Simulation summary

DFT-HSE06 run on orthorhombic Ag3BiTe4 in Pmn2_1, (010) slab, 15.5 Å film finished: electronic DOS in a window of about ±0.2 eV centered on the Fermi energy = 0.388 states/eV per atom
DFT-HSE06 run on NaFeH3 in P63/mmc, (11-20) surface, 10.0 Å film (remark: doubtful: the run may have ended in a false, metastable or unconverged electronic or spin state) finished: electronic DOS in a window of about ±0.2 eV centered on the Fermi energy = 0.075 states/eV per atom, degree of spin polarisation around E_F = -8.02 %, highest spin magnetic moment among all atomic sites = 2.117 μB
DFT-PBEsol run on monoclinic Sr2Ir2Si in C2/c, (010) slab, 9.2 Å film finished: electronic DOS in a window of about ±0.2 eV centered on the Fermi energy = 0.606 states/eV per atom
rMS-RPBEl run on tetragonal ScPtPdZn in I-4m2 finished: electronic DOS in a window of about ±0.2 eV centered on the Fermi energy = 0.335 states/eV per atom, average electron speed at the Fermi level = 6.400 10⁵ m/s
DFT-PBEsol run on tetragonal NiAgCu2 in I4/mmm, (100) slab, 7.5 Å film (remark: doubtful) finished: electronic DOS in a window of about ±0.2 eV centered on the Fermi energy = 0.633 states/eV per atom
HSE06+D3(BJ) run on hexagonal Ni2PTe2 in P6_3/mmc, ultrathin sheet, 1 layer finished: electronic DOS in a window of about ±0.2 eV centered on the Fermi energy = 0.368 states/eV per atom
r2SCAN+rVV10 run on AuGa2 in Fm-3m, (111) surface, 7.0 Å film finished: electronic DOS in a window of about ±0.2 eV centered on the Fermi energy = 0.389 states/eV per atom
HISS run on tetragonal YCu4Al2 in I4/mmm finished: electronic DOS in a window of about ±0.2 eV centered on the Fermi energy = 0.297 states/eV per atom
DFT-r2SCAN run on cubic Y2CuGa in Fm-3m, (110) slab, 4.9 Å film finished: electronic DOS in a window of about ±0.2 eV centered on the Fermi energy = 0.821 states/eV per atom
DFT-PBEsol run on trigonal YScSe2 in P-3m1, (10-10) slab, 9.9 Å film (remark: doubtful) finished: electronic DOS in a window of about ±0.2 eV centered on the Fermi energy = 0.685 states/eV per atom
DFT-PBEsol run on HfNb11 in Cmmm, (010) surface, 7.0 Å film finished: electronic DOS in a window of about ±0.2 eV centered on the Fermi energy = 1.383 states/eV per atom
DFT-PBEsol run on tetragonal PdZn3 in I4/mmm, (100) slab, 7.5 Å film finished: electronic DOS in a window of about ±0.2 eV centered on the Fermi energy = 0.361 states/eV per atom